First-principles data

When the etch step *Ti + *OH + HF(g) → *Ti-F + H2O(g) (HF turning OH into H2O; once the site has reacted with 1 HF) on bare rutile TiO2(110) (1.15 nm² cell) is calculated with r2SCAN+rVV10 (remark: sensitive to the slab's thickness), the length of the newly formed Ti-F bond in the product is 1.76 Å.